Simulation summary

We ran HSE on a (001) slab of Cr1 W1 (P4/nmm, tetragonal) (film 12.0 angstroms in thickness) (remark: doubtful: it includes the strain energy of another functional's geometry) and found that its surface energy is 4.3 J/m².

When CoPt7 (Fm-3m) is calculated with PET-OMat-S (machine-learned potential), the energy of mixing from Co and Pt in the Fm-3m structure is -32.37 meV/atom, the Poisson's ratio (Hill average) is 0.370, the longitudinal speed of sound in a polycrystal is 3.961 km/s, the transverse speed of sound in a polycrystal is 1.798 km/s and the elastic Debye temperature is 243.7 K.

When a (001) slab of alpha-Sr$_2$VO$_4$ (film 18.9 angstroms in thickness) is calculated with GGA-PBEsol (remark: doubtful), the work function is 1.8 eV.

When Al10 Co1 Cu1 W4 (P4/mmm, tetragonal) is calculated with GGA-PBEsol, the density of states within about 0.4 eV of the Fermi level is 0.352 states/eV per atom, the spin polarisation near the Fermi level is -36.78 %, the shear modulus (Hill average) is 105.4 GPa, the Young's modulus (Hill average) is 261.0 GPa, the elastic constant C11 is 264.7 GPa and the elastic constant C12 is 152.6 GPa.

We ran GGA-PBEsol on a neutral Fe vacancy in ZrTi3Fe4 (P4/mmm) (32-atom cell, from the pure elements) and found that its formation energy is 1.5 eV.

When a (100) slab of Ag5 Au1 Zn6 (C2/m, monoclinic) (film 6.8 angstroms in thickness) is calculated with SG4 (remark: doubtful: the k-mesh, or the interpolation on it, may be too coarse), the work function is 4.5 eV.

When a (11$\bar{2}$0) slab of Mg1 O1 Sc2 (R3m, rhombohedral) (film 8.0 angstroms in thickness) is calculated with r2SCAN+D3(BJ), the work function is 3.3 eV.

When a (001) slab of Ca2 N2 Rh1 (I4/mmm, tetragonal) (film 18.4 angstroms in thickness) is calculated with GGA-PBEsol, the surface energy is 0.9 J/m².

We ran GGA-PBEsol on In-site Hg (HgIn) in In1 La1 Ni2 (Pmma, orthorhombic) (1 in every 8 substituted) and found that its substitution energy is 0.1 eV.

We ran optPBE-vdW on neutral H at an interstitial site ($\mathrm{H_{i}}$) in Ca1 S5 Sr4 (I4/mmm, tetragonal) (cell size N$_{atoms}$ = 30) and found that its calculated widest gap near the Fermi level is 1.298 eV and its calculated gap between filled and empty levels is 0.329 eV.

We ran r2SCAN+rVV10 on a (100) slab of O4 V1 W1 (Pmn2$_1$, orthorhombic) (film 7.0 angstroms in thickness) and found that its work function is 4.2 eV.

When a (100) slab of Cd1 Na2 O4 Ti1 (I$\bar{4}$, tetragonal) (film 12.7 angstroms in thickness) is calculated with r2SCAN+D3(BJ)-ATM, the surface energy is 1.0 J/m².

When TiV3Pd8 (C2/m) is calculated with HSE, the density of states within about 0.4 eV of the Fermi level is 0.602 states/eV per atom.

When Na-site Mg (MgNa) (site 1 of 2) in sodium tetraselenide (I$\bar{4}$2d, tetragonal) (1 in every 16 substituted) is calculated with GGA-PBEsol, the calculated gap between filled and empty levels is 0.000 eV.

We ran DFT-LDA on Ir3 Mg1 Zr2 (P4/mmm, tetragonal) (remark: doubtful: it includes the strain energy of another functional's geometry) and found that its formation energy is -0.7 eV per atom.

We ran HSEsol on the (010) surface of Rb2NaMnO4 (P21/m) (5.9 Å film) and found that its ionization potential is 4.8 eV.